Calculated properties

| Compound | Symmetry | System | Method | Remark | E_vac − E_VBM [eV] |
|---|---|---|---|---|---|
| GST124 (GeSb2Te4) | R3m | 2D form, 1L | rVV10 | doubtful | 4.68 |